Crystal & Space group & Theory & Enthalpy of formation [eV atom⁻¹] \\
\hline
B$_{2}$O$_{6}$TiYb$_{2}$ & No. 12 & r2SCAN+U & -2.94 \\
AuI$_{3}$Sr$_{3}$ & No. 11 & r2SCAN+rVV10 & -1.45 \\
Al$_{5}$Cu$_{6}$La & No. 70 & r²SCAN & -0.41 \\
CsRbAgBr4 & Cmcm & r2SCAN+rVV10 & -1.32 \\
Ga$_{2}$In$_{2}$Pd$_{3}$ & No. 71 & r²SCAN & -0.50 \\
Na$_{3}$Se$_{4}$V & No. 215 & r2SCAN+rVV10 & -0.97 \\
Sc2IrSi2 & C2/m & r²SCAN & -1.05 \\
Al$_{3}$Ti$_{2}$Zn & No. 65 & r²SCAN & -0.43 \\
As$_{2}$MnPd$_{7}$ & No. 139 & r²SCAN & -0.41 \\
Mg2Au3Al5 & Cmc21 & r²SCAN & -0.39 \\
Mo$_{4}$V$_{3}$ & No. 148 & r²SCAN & -0.13 \\
AcO$_{6}$ReTl$_{2}$ & No. 12 & r²SCAN & -1.99 \\
Ge$_{2}$O$_{8}$ScTa & No. 119 & r²SCAN & -2.57 \\
Bi$_{2}$CsPb$_{2}$Rb & No. 44 & r2SCAN+rVV10 & -0.39 \\
Ba$_{2}$HfOS$_{3}$ & No. 71 & r²SCAN & -2.59 \\
MgBeTe2 & I-42d & r2SCAN+rVV10 & -0.71 \\
Sc(HCO$_{2}$)$_{3}$ & No. 167 & r2SCAN+rVV10 & -1.50 \\
Cl$_{8}$Hg$_{2}$KTl & No. 2 & r2SCAN+rVV10 & -1.09 \\
EuGeO$_{6}$Sb & No. 149 & r²SCAN & -2.16 \\
As$_{2}$CrCs$_{2}$ & No. 72 & r2SCAN+rVV10 & -0.49 \\
CdMgS$_{2}$ & No. 12 & r²SCAN & -1.17 \\
CaCd$_{4}$ & No. 71 & r²SCAN & -0.25 \\
BiK$_{2}$Mg$_{2}$Sb & No. 99 & r2SCAN+rVV10 & -0.68 \\
KO$_{25}$P$_{2}$Re$_{7}$ & No. 8 & r²SCAN & -1.91 \\
AuMg$_{8}$Zn$_{2}$ & No. 71 & r²SCAN & -0.16 \\
F$_{6}$OsTl & No. 166 & r²SCAN & -2.08 \\
HfMnRhTi & No. 216 & r²SCAN & -0.48 \\
CsO$_{6}$Te$_{2}$ & No. 227 & r²SCAN & -1.28 \\
Ni$_{3}$O$_{6}$Pt & No. 146 & r2SCAN+U & -0.95 \\
InSe$_{2}$Y & No. 166 & r2SCAN+rVV10 & -1.50 \\
Bi$_{2}$InK$_{2}$Na & No. 72 & r2SCAN+rVV10 & -0.52 \\
B$_{2}$CHoRh$_{2}$ & No. 139 & r²SCAN & -0.68 \\